DFT results

According to PBEsol ΔSCF on r2SCAN+rVV10 geometries, a surface Al atom (bonded to 4 O; 2.7 Å below the surface's top heavy atom) of amorphous Al₂O₃ bearing 7.2 fluorine atoms per square nanometer (remark: its lab check passed, but had no case like this; one small patch, and a learned potential made the glass; the surface is metastable, as it has a lower form; its calibration, in a metal, may not carry over) has an Al 2p3/2 binding energy (referenced to the vacuum level, calibrated to one measured line) of 81.28 eV.